Computed values

We ran transition-state theory on r2SCAN+rVV10 on the reaction Mo(NtBu)2(NMe2)2 → Mo(NtBu)2(NMe2)* + NMe2* (Mo(NtBu)2(NMe2)2 = bis(tert-butylimido)bis(dimethylamido)molybdenum) at a full inhibitor layer of (dimethylamino)trimethylsilane (bound by SiMe3(NMe2) → SiC5H14N* + ½ H2; 2.0 per nm²) on bare W(110) surface (1.48 nm² slab cell, gas phase at 10 Pa) (remark: not checked against measurements; an unconfirmed saddle; the inhibitors move aside, over an unknown barrier; with estimated vibrations) and found that its log10 of the first-order pre-exponential factor for reaction of the adsorbed species in s⁻¹ at 250 °C is 9.3 and its log10 of the forward rate constant from the adsorbed state (s⁻¹) at 250 °C is -14.7. We ran transition-state theory on r2SCAN+rVV10 on the reaction OH* + tBuCOOH → O2CtBu* + H2O (tBuCOOH = pivalic acid) on amorphous Al2O3 with 7.2 OH/nm² (1.11 nm² slab cell, gas phase at 10 Pa) (remark: this method missed its lab check on sticking probabilities; includes a surface proton's move; one patch of a glass that a learned potential made; the slab has a lower form; with estimated vibrations) and found that its log10 of the first-order pre-exponential factor for reaction of the adsorbed species in s⁻¹ at 250 °C is 12.8 and its log10 of the forward rate constant from the adsorbed state (s⁻¹) at 250 °C is 9.0. We ran transition-state theory on r2SCAN+rVV10 on the reaction HexSH → C6H13S* + H* (by S-H scission; HexSH = hexanethiol) on amorphous HfO2 with 6.7 OH/nm² (1.19 nm² slab cell, gas phase at 10 Pa) (remark: this method missed its lab check on sticking probabilities; one patch of a glass that a learned potential made; other bonds change too; with estimated vibrations) and found that its log10 of the first-order pre-exponential factor for reaction of the adsorbed species in s⁻¹ at 250 °C is 12.4 and its log10 of the forward rate constant from the adsorbed state (s⁻¹) at 250 °C is 9.9. We ran transition-state theory on r2SCAN+rVV10 on the reaction O-H* + AlMe2(OiPr) → O-AlMe(OiPr)* + CH4 (AlMe2(OiPr) = isopropoxodimethylaluminium) on model SiOCH: methylated a-SiO2, 2.8 Si-CH3 nm⁻², 1.4 OH nm⁻² (1.45 nm² slab cell, gas phase at 10 Pa) (remark: this method missed its lab check on sticking probabilities; one patch of a glass that a learned potential made; the slab may have a lower form; with estimated vibrations) and found that its log10 of the first-order pre-exponential factor for reaction of the adsorbed species in s⁻¹ at 250 °C is 13.1 and its log10 of the forward rate constant from the adsorbed state (s⁻¹) at 250 °C is 6.3. We ran transition-state theory on r2SCAN+rVV10 on the reaction Hf(NMe2)4 → Hf(NMe2)3* + NMe2* (Hf(NMe2)4 = tetrakis(dimethylamido)hafnium) at a full inhibitor layer of methanesulfonic acid (bound by MeSO3H → CH3SO3* + ½ H2; 5.4 per nm²) on bare Cu(111) surface (1.48 nm² slab cell, gas phase at 10 Pa) (remark: not checked against measurements; a lower path may exist; the inhibitors move aside, over an unknown barrier; the reference layer relaxed to a lower form; with estimated vibrations) and found that its log10 of the first-order pre-exponential factor for reaction of the adsorbed species in s⁻¹ at 250 °C is 9.9 and its log10 of the forward rate constant from the adsorbed state (s⁻¹) at 250 °C is -4.1. When the reaction [C2H3O2]* + Ru(chd)(CO)3 → [C2H3O2]Ru(chd)(CO)2* + CO (Ru(chd)(CO)3 = tricarbonyl(1,3-cyclohexadiene)ruthenium) at a full inhibitor layer of acetic acid (bound by AcOH → C2H3O2* + ½ H2; 5.6 per nm²) on clean TiN(100) (1.78 nm² slab cell, gas phase at 10 Pa) is calculated with transition-state theory on r2SCAN+rVV10 (remark: not checked against measurements; from a constrained structure, not a true saddle; its electronic state is in doubt; with estimated vibrations), the log10 of the first-order pre-exponential factor for reaction of the adsorbed species in s⁻¹ at 250 °C is 11.3 and the log10 of the forward rate constant from the adsorbed state (s⁻¹) at 250 °C is -27.3. We ran transition-state theory on r2SCAN+rVV10 on the reaction MoO2Cl2 → MoO2Cl* + Cl* at a full inhibitor layer of aniline (bound by aniline + OH* → C6H6N* + H2O; 4.3 per nm²) on amorphous InGaZnO4 with 6.9 OH/nm² (1.16 nm² slab cell, gas phase at 10 Pa) (remark: not checked against measurements; an unconfirmed saddle; one patch of a glass that a learned potential made; the slab has a lower form; with estimated vibrations) and found that its log10 of the first-order pre-exponential factor for reaction of the adsorbed species in s⁻¹ at 400 °C is 12.7 and its log10 of the forward rate constant from the adsorbed state (s⁻¹) at 400 °C is 7.3. When the reaction RuO4 → RuO4* (between the inhibitors) at a full inhibitor layer of ethanethiol (bound by EtSH → C2H5S* + ½ H2; 6.3 per nm²) on bare Ru(0001) surface (1.57 nm² slab cell, gas phase at 10 Pa) is calculated with transition-state theory on r2SCAN+rVV10 (remark: not checked against measurements; each molecule is taken to wait as the bound ion; from a constrained structure, not a true saddle; the adsorbed precursor is ionized, so this holds only at about one per cell; the inhibitors move aside, over an unknown barrier; the top may be a constrained point on the way into the layer; with estimated vibrations), the log10 of the first-order pre-exponential factor for reaction of the adsorbed species in s⁻¹ at 250 °C is 11.7 and the log10 of the forward rate constant from the adsorbed state (s⁻¹) at 250 °C is 2.0. When the reaction Mo(CO)6 → Mo(CO)5* + CO at a full inhibitor layer of butanoic acid (bound by nPrCOOH + NH2* → C4H7O2* + NH3; 4.3 per nm²), less one molecule per cell, on a-Si3N4 surface bearing 4.3 NH2 groups and 4.3 NH groups per nm² (1.16 nm² slab cell, gas phase at 10 Pa) is calculated with transition-state theory on r2SCAN+rVV10 (remark: not checked against measurements; an unconfirmed saddle; its edge-sharing tetrahedra may be unusually reactive; one patch of a glass that a learned potential made; the slab has a lower form; with estimated vibrations), the log10 of the first-order pre-exponential factor for reaction of the adsorbed species in s⁻¹ at 250 °C is 12.2 and the log10 of the forward rate constant from the adsorbed state (s⁻¹) at 250 °C is -4.1. When the reaction EtOH → C2H5O* + H* (by C-H scission, with further changes of bonds; EtOH = ethanol) on clean C54-TiSi2(001) (1.57 nm² slab cell, gas phase at 10 Pa) is calculated with transition-state theory on r2SCAN+rVV10 (remark: this method missed its lab check on sticking probabilities; the slab has a lower form; with estimated vibrations), the log10 of the first-order pre-exponential factor for reaction of the adsorbed species in s⁻¹ at 250 °C is 12.9 and the log10 of the forward rate constant from the adsorbed state (s⁻¹) at 250 °C is 1.6. When the reaction [C5H5N]H* + Hf(NMe2)4 → [C5H5N]Hf(NMe2)3* + HNMe2 (Hf(NMe2)4 = tetrakis(dimethylamido)hafnium) at a full inhibitor layer of pyridine (bound by pyridine + H* → C5H6N*; 1.4 per nm²), less one molecule per cell, on amorphous TiO2 with 4.1 OH/nm² (1.46 nm² slab cell, gas phase at 10 Pa) is calculated with transition-state theory on r2SCAN+rVV10 (remark: not checked against measurements; a higher saddle may lie on the way; from a constrained structure, not a true saddle; one patch of a glass that a learned potential made; with estimated vibrations), the log10 of the first-order pre-exponential factor for reaction of the adsorbed species in s⁻¹ at 250 °C is 13.1 and the log10 of the forward rate constant from the adsorbed state (s⁻¹) at 250 °C is 0.6. When the reaction O-[C3H9Si]* + Ru(EtCp)2 → O-Ru(EtCp)* + [C3H9Si]EtCp (Ru(EtCp)2 = bis(ethylcyclopentadienyl)ruthenium) at a full inhibitor layer of (dimethylamino)trimethylsilane (bound by SiMe3(NMe2) + H* → SiC3H9* + C2H7N; 3.4 per nm²), less one molecule per cell, on Si(100)(2×1) saturated with one OH/H pair per dimer (all OH on one side of the row) (1.18 nm² slab cell, gas phase at 10 Pa) is calculated with transition-state theory on r2SCAN+rVV10 (remark: not checked against measurements; from a constrained structure, not a true saddle; with estimated vibrations), the log10 of the first-order pre-exponential factor for reaction of the adsorbed species in s⁻¹ at 250 °C is 11.1 and the log10 of the forward rate constant from the adsorbed state (s⁻¹) at 250 °C is -37.3. When the reaction MoO2Cl2 → MoO2Cl* + Cl* at a full inhibitor layer of butylphosphonic acid (bound by BuPO3H2 → PC4H10O3* + ½ H2; 5.9 per nm²) on bare Mo(110) surface (1.54 nm² slab cell, gas phase at 10 Pa) is calculated with transition-state theory on r2SCAN+rVV10 (remark: not checked against measurements; from a constrained structure, not a true saddle; its electronic state is in doubt; the adsorbed precursor is ionized, so this holds only at about one per cell; the inhibitors move aside, over an unknown barrier; with estimated vibrations), the log10 of the first-order pre-exponential factor for reaction of the adsorbed species in s⁻¹ at 400 °C is 11.5 and the log10 of the forward rate constant from the adsorbed state (s⁻¹) at 400 °C is -29.6. We ran transition-state theory on r2SCAN+rVV10 on the reaction Hacac → C5H7O2* + H* (by C-H scission, with further changes of bonds; Hacac = acetylacetone (enol)) on bare Pt(111) surface (1.07 nm² slab cell, gas phase at 10 Pa) (remark: this method missed its lab check on sticking probabilities; its electronic state is in doubt; with estimated vibrations) and found that its log10 of the first-order pre-exponential factor for reaction of the adsorbed species in s⁻¹ at 250 °C is 13.8 and its log10 of the forward rate constant from the adsorbed state (s⁻¹) at 250 °C is 7.1.